First-principles data

Q: What does r2SCAN meta-GGA give for an O atom (bonded to 2 In, 1 Ga and 1 Zn; 3.76 Å from the defect) at interstitial H (charge -1; as a hydroxyl; nearest metals Ga at 2.6 Å, Zn at 2.6 Å, Zn at 2.7 Å, In at 3.0 Å and Ga at 3.2 Å) in amorphous InGaZnO4 (a-InGaZnO4) (remark: not checked against measurements; a learned potential made the glass; it may ionize in a larger cell; metals trap two of the electrons, and in HSE06 such forms are almost never as stable as charge +1; includes a lasting rearrangement of the glass; without the cell's charged background, about 0.2 eV higher per unit of positive charge; with the core hole its sign may differ)?
A: The initial-state contribution to the O 1s binding energy shift from the average over O atoms in the defect-free film is 0.46 eV and the initial-state O 1s core-level shift (CLS) from the same atom's binding energy in the pristine structure is -0.09 eV.